First-principles data

r²SCAN gives rhombohedral Sc6ReO12 (R-3) a formation energy per atom of -3.4 eV atom⁻¹.
PET-OMat-S (machine-learned potential) gives Cd substituting for Ag in TiAg2 (P6/mmm) (1 in 18) an energy of substitution of -0.1 eV.
HSE06 predicts that the point defect W(Si) in trigonal TaSi2 (tantalum disilicide) (P3_112) (1/18 substitution) has an energy of substitution of 2.8 eV.
HSE06 gives the tetragonal Pd2CuIn (100) surface (I4/mmm) (10.1 Å thick layer) (remark: doubtful) an E_vac − EF of 4.4 eV.
rVV10 predicts that Ge4SSe2Te (Pm) has a cell volume per atom of 26 Å3/atom.
r²SCAN gives the hexagonal Mg3Y3Au2Cu (10-10) surface (P-62m) (6.5 Å thick layer) an E_vac − EF of 3.1 eV.
r²SCAN gives the point defect As(Ga) in zinc-blende gallium antimonide (F-43m) (1/16 substitution) a length of lattice vector a of 6.159 Å, an average nearest-neighbor distance at the 4-coordinate dopant site of 2.791 Å and a volume change per atom of 1.351 %.
r²SCAN predicts that tetragonal Sc8AsP3Sb4 (I4/mmm) has a mean density of states in a window of roughly ±0.4 eV centred on EF of 0.133 states/eV per atom and a formation energy referenced to the P4/mmm phases of Sc2AsSb and Sc2PSb of -0.390 meV per atom.
HSE06 gives a neutral Si vacancy in Sr2IrCoSi2 (P-4m2) (24-atom cell, from the pure elements) (remark: doubtful: it includes the strain energy of another functional's geometry) an E_f of 3.6 eV.
optB88-vdW predicts that a sheet of rhombohedral Ag2CrBr6 (R-3) (1-layer) has a mean density of states in a window of roughly ±0.2 eV centred on EF of 1.071 states/eV per atom, a spin polarization near EF of 17.07 % and a maximum local spin moment of 2.882 Bohr magnetons.
HSE06 gives the tetragonal Cs2PbCl2At2 (100) surface (I4/mmm) (14.1 Å thick layer) a calculated minimum vertical band gap of 3.036 eV.
r²SCAN+rVV10 gives the monoclinic Ca2Ir2Al3 (001) surface (C2/m) (12.8 Å thick layer) a γ_surf of 1.5 J m⁻².
r²SCAN+D3(BJ) predicts that Ge substituting for Al in BeLa3AlS7 (P63) (1 in 4) has an energy of substitution of 3.1 eV.
PBEsol gives the rhombohedral RuPt2Al4 (11-20) surface (R-3m) (10.5 Å thick layer) an E_vac − EF of 4.9 eV.
BEEF-vdW predicts that tetragonal Ti4FeRh (P4/mmm) has a calculated band gap Eg of 0.0 eV.
HSE06 gives monoclinic CuFeBr2I2 (C2) (remark: not the ground state) a calculated largest spacing between adjacent energy levels near the Fermi level of 1.607 eV, a calculated energy separation between the highest filled and lowest empty states of 1.607 eV and a maximum local spin moment of 3.905 Bohr magnetons.
PET-OMat-S (machine-learned potential) predicts that rhombohedral LaFe2Si (R-3m) has a cell volume per atom of 18 Å3/atom.
r²SCAN predicts that a neutral Rh vacancy (11-fold site) in SrRh6Sn3As (P-6m2) (33-atom cell) has a mean density of states in a window of roughly ±0.4 eV centred on EF of 0.431 states/eV per atom.
r²SCAN predicts that Ni5O8 (C2/m) (remark: not the ground state) has a maximum local spin moment of 1.571 Bohr magnetons.
rMS-RPBEl gives the monoclinic In6P2As3Sb (110) surface (P2/m) (6.9 Å thick layer) (remark: doubtful: it includes the strain energy of another functional's geometry) a γ_surf of 0.3 J m⁻².
PET-OMat-S (machine-learned potential) predicts that Mn substituting for Co in CoB (I41/amd) (1 in 16) has an energy of substitution of -0.1 eV.
PBEsol predicts that the tetragonal V5RhPt4 (110) surface (P4/mmm) (7.6 Å thick layer) has a mean density of states in a window of roughly ±0.2 eV centred on EF of 1.367 states/eV per atom.
r²SCAN predicts that orthorhombic Rb2AuBi (Cmcm) has a length of lattice vector a of 11.20 Å, a lattice parameter b of 7.993 Å and a c-axis length of 7.125 Å.
HSE06 gives the orthorhombic Ti2TaSi6 (001) surface (C222) (13.1 Å thick layer) a calculated band gap Eg of 0.0 eV.
r²SCAN predicts that the cubic Nb2VMo (110) surface (Fm-3m) (11.2 Å thick layer) has an E_vac − EF of 4.6 eV.
r²SCAN+rVV10 predicts that the neutral point defect Vac(Ge) (next to 3 Co, 2 Ge and 6 Pd) in hexagonal PdCoGe (P-62m) (supercell of 27 atoms) (remark: not the ground state) has a mean density of states in a window of roughly ±0.4 eV centred on EF of 0.444 states/eV per atom, a spin polarization near EF of -46.90 % and a maximum local spin moment of 1.876 Bohr magnetons.
HSE06 gives tetragonal Fe2NiZnN (P4/mmm) a maximum local spin moment of 2.881 Bohr magnetons.
r²SCAN gives the tetragonal PrFe2Si2 (101) surface (I4/mmm) (3.6 Å thick layer) a mean density of states in a window of roughly ±0.2 eV centred on EF of 0.540 states/eV per atom, a spin polarization near EF of 16.85 % and a maximum local spin moment of 1.644 Bohr magnetons.
PET-OMat-S+D3(BJ) (machine-learned potential) predicts that Al substituting for Zn in Zn4SnGeO8 (I-4m2) (1 in 8) has an energy of substitution of -3.3 eV.
r²SCAN+D4 predicts that the tetragonal Ba3LaO4 (100) surface (I4/mmm) (13.4 Å thick layer) has a mean density of states in a window of roughly ±0.2 eV centred on EF of 0.306 states/eV per atom.
HSEsol predicts that the (100) surface of NaAcPb2S4 (I4/mmm) (5.9 Å film) (remark: doubtful: it includes the strain energy of another functional's geometry) has a γ_surf of 0.3 J m⁻².
r²SCAN gives the (11-20) surface of RuNi2Cu2 (R-3m) (6.4 Å film) (remark: doubtful: it includes the strain energy of another functional's geometry) a γ_surf of 2.2 J m⁻².